Computed values

Formula  Space group  Functional  Result
Ba4Sn3O10  Cmce  r²SCANh  net moment 0.00 μB per atom
tetragonal Ga1 Na1 Te2(301)  I4/mcm, No. 140  r²SCAN+rVV10  surface energy 0.37 J/m²
rhombohedral In1 Sb1 Te1 Zn1(10-14)  R3m, No. 160  r²SCAN+rVV10  surface energy 0.59 J/m²
trigonal Al4 C4 Hf1  P-3m1, No. 164  r2SCAN  net moment 0.00 μB per atom
orthorhombic perovskite CaHfO3  -  r2SCAN  volume 12.7 Å³ per atom
orthorhombic B1 H7 Li1 N1  Pnma, No. 62  HSE06  computed band gap 7.38 eV
monoclinic Fe3 Ga3 Mn2  C2/m, No. 12  r2SCAN  largest atomic moment 3.51 μB; magnetisation 0.00 T; size of the spin polarisation at Fermi level 0.00 %; lead of parallel spins over the best other order -27.1 meV per magnetic atom
monoclinic Ir1 O5 V1  C2/c, No. 15  PBEsol+DMFT at 600 K  magnetic ions' share of the states at the poorer edge of the gap by DMFT, taken as 0 if there is no gap or a wide band sets it 0.00 %